Calculations on an O atom (bonded to 2 Ga and 2 Zn; 3.71 Å from the defect) at interstitial H (charge -1; as a hydroxyl; nearest metals Ga at 2.4 Å, In at 2.5 Å, In at 2.6 Å, In at 2.8 Å and Ga at 3.0 Å) in low-density amorphous structure of InGaZnO$_4$ at 4.75 grams per cubic centimetre with HSE06 on r²SCAN geometries (remark: such values missed their lab check; a learned potential made the glass; it may ionize in a larger cell; metals trap two of the electrons, and in HSE06 such forms are almost never as stable as charge +1) yield a ¹⁷O quadrupolar coupling constant C_Q of -3.01 MHz.